{"formula": "Pd3CuZn", "sg": "Cmcm", "case": "(010) surface, 8.3 Å film", "xc": "r2SCAN+SOC", "electronic density of states near the Fermi level (within about 0.2 eV) [states/eV per atom]": 0.443}
{"formula": "ScRhPtIn", "case": "(100) film, around 11 Å in thickness", "xc": "r²SCAN", "electronic density of states near the Fermi level (within about 0.2 eV) [states/eV per atom]": 0.409}